Calculated properties

adsorbate-free Mo(110), surface Mo atom (bonded to 10 Mo, and to O of the adsorbate; level with the adsorbate-free surface's top heavy atom; one of 3 alike) beside intact adsorbed HCOOH, coverage 0.89 per nm²
functional: PBEsol ΔSCF on r²SCAN+rVV10 geometries
core-level Mo 3d5/2 binding energy (from the Fermi level, calibrated to one measured line): 227.83 eV
core-level Mo 3d5/2 binding-energy shift (relative to the substrate's own line): -0.06 eV